| Compound | Space group | Method | Result |
|---|---|---|---|
| monoclinic hafnium zirconium sulfide (Hf2ZrS6) | Cm | r2SCAN+D3(BJ)-ATM+SOC | V/N 22.3 Å^3/atom |
| hexagonal sodium lithium antimonide (Na2LiSb) | P6_3/mmc | hybrid DFT (HSE06) | theoretical VBM–CBM gap 1.29 eV |
| trigonal Ba-Lu-Pd-Ga compound BaLuPd2Ga2 | P-3m1 | r2SCAN+SOC | near-Fermi-level density of states (DOS, window half-width ≈ 0.2 eV) 0.685 states/eV per atom |
| tetragonal Nb-Ru-Ni compound Nb2RuNi | P4/mmm | DFT (LDA) | near-Fermi-level density of states (DOS, window half-width ≈ 0.2 eV) 0.851 states/eV per atom; mean Fermi velocity ⟨v_F⟩ 5.107 10⁵ m/s |